| Compound | System | Method | Remark | Result |
|---|---|---|---|---|
| gaseous ZrCl3(hmds) | name: (bis(trimethylsilyl)amido)trichlorozirconium | binary-encounter-Bethe (BEB) theory on Hartree-Fock orbitals with an ωB97M-V threshold | not checked against measurements | σ_max (total electron-impact ionization) 36.5 Å²; E(σ_max) for electron-impact ionization 74 eV |
| gaseous SiHF2Cl | name: chlorodifluorosilane | binary-encounter-Bethe (BEB) theory on G0W0 levels//ωB97X-D3(BJ) | this method missed its lab check | σ_max (total electron-impact ionization) 7.96 Å² |
| gaseous InMe2(iBu) | name: isobutyldimethylindium | binary-encounter-Bethe (BEB) theory on G0W0 levels//ωB97X-D3(BJ) | this method missed its lab check | σ_max (total electron-impact ionization) 23.5 Å² |
| gaseous GaCl(NH2)2 | name: diamidochlorogallium | binary-encounter-Bethe (BEB) theory on G0W0 levels//ωB97X-D3(BJ) | this method missed its lab check | σ_max (total electron-impact ionization) 11.6 Å² |
| gaseous CF3CH2CF3 | name: 1,1,1,3,3,3-hexafluoropropane | binary-encounter-Bethe (BEB) theory on G0W0 levels//ωB97X-D3(BJ) | this method missed its lab check | σ_max (total electron-impact ionization) 12.0 Å² |
| gaseous GeMeI | name: iodo(methyl)germanium | binary-encounter-Bethe (BEB) theory on G0W0 levels//ωB97X-D3(BJ) | this method missed its lab check | σ_max (total electron-impact ionization) 13.1 Å² |
| gaseous ZnMe(CF3) | name: methyl(trifluoromethyl)zinc | binary-encounter-Bethe (BEB) theory on Hartree-Fock orbitals with an ωB97M-V threshold | this method missed its lab check | σ_max (total electron-impact ionization) 9.62 Å² |
| gaseous Ga(dmae) | name: (2-dimethylaminoethoxo)gallium | binary-encounter-Bethe (BEB) theory on Hartree-Fock orbitals with an ωB97M-V threshold | this method missed its lab check | σ_max (total electron-impact ionization) 16.7 Å² |
| gaseous NtBu | name: tert-butylnitrene | binary-encounter-Bethe (BEB) theory on G0W0 levels//ωB97X-D3(BJ) | this method missed its lab check | σ_max (total electron-impact ionization) 13.1 Å² |
| gaseous VEtCl3 | name: trichloro(ethyl)vanadium | binary-encounter-Bethe (BEB) theory on G0W0 levels//ωB97X-D3(BJ) | not checked against measurements | σ_max (total electron-impact ionization) 19.6 Å²; E(σ_max) for electron-impact ionization 72 eV |
| gaseous GaH3(NH3) | name: amminetrihydridogallium | binary-encounter-Bethe (BEB) theory on Hartree-Fock orbitals with an ωB97M-V threshold | this method missed its lab check | σ_max (total electron-impact ionization) 7.52 Å² |
| gaseous ZnMeI | name: iodo(methyl)zinc | binary-encounter-Bethe (BEB) theory on Hartree-Fock orbitals with an ωB97M-V threshold | this method missed its lab check | σ_max (total electron-impact ionization) 11.3 Å² |
| gaseous SiH2I2 | name: diiodosilane | binary-encounter-Bethe (BEB) theory on Hartree-Fock orbitals with an ωB97M-V threshold | this method missed its lab check | σ_max (total electron-impact ionization) 14.1 Å² |
| gaseous W(CO)5(NMe3) | name: pentacarbonyl(trimethylamine)tungsten | binary-encounter-Bethe (BEB) theory on G0W0 levels//ωB97X-D3(BJ) | not checked against measurements | σ_max (total electron-impact ionization) 33.2 Å²; E(σ_max) for electron-impact ionization 80 eV |
| gaseous SbH2(OMe) | name: dihydrido(methoxo)antimony | binary-encounter-Bethe (BEB) theory on G0W0 levels//ωB97X-D3(BJ) | this method missed its lab check | σ_max (total electron-impact ionization) 10.3 Å² |
| gaseous InMe(tBu) | name: (tert-butyl)(methyl)indium | binary-encounter-Bethe (BEB) theory on Hartree-Fock orbitals with an ωB97M-V threshold | this method missed its lab check | σ_max (total electron-impact ionization) 18.4 Å² |
| gaseous SO(OH) | name: hydroxooxosulfur | binary-encounter-Bethe (BEB) theory on G0W0 levels//ωB97X-D3(BJ) | this method missed its lab check | σ_max (total electron-impact ionization) 6.57 Å² |
| gaseous Al(OiPr) | name: isopropoxoaluminium | binary-encounter-Bethe (BEB) theory on Hartree-Fock orbitals with an ωB97M-V threshold | this method missed its lab check | σ_max (total electron-impact ionization) 12.4 Å² |
| gaseous GaCl2 | name: gallium dichloride | binary-encounter-Bethe (BEB) theory on G0W0 levels//ωB97X-D3(BJ) | this method missed its lab check | σ_max (total electron-impact ionization) 9.76 Å² |
| gaseous GaHCl | name: chlorohydridogallium | binary-encounter-Bethe (BEB) theory on Hartree-Fock orbitals with an ωB97M-V threshold | this method missed its lab check | σ_max (total electron-impact ionization) 6.81 Å² |
| gaseous InO | name: indium monoxide | binary-encounter-Bethe (BEB) theory on G0W0 levels//ωB97X-D3(BJ) | this method missed its lab check | σ_max (total electron-impact ionization) 6.14 Å² |
| gaseous GeMeF | name: fluoro(methyl)germanium | binary-encounter-Bethe (BEB) theory on Hartree-Fock orbitals with an ωB97M-V threshold | this method missed its lab check | σ_max (total electron-impact ionization) 7.06 Å² |
| gaseous H2NO | name: aminoxyl radical | binary-encounter-Bethe (BEB) theory on Hartree-Fock orbitals with an ωB97M-V threshold | this method missed its lab check | σ_max (total electron-impact ionization) 3.92 Å² |
| gaseous Mo(NtBu)2Me | name: bis(tert-butylimido)(methyl)molybdenum | binary-encounter-Bethe (BEB) theory on G0W0 levels//ωB97X-D3(BJ) | not checked against measurements | σ_max (total electron-impact ionization) 37.8 Å²; E(σ_max) for electron-impact ionization 72 eV |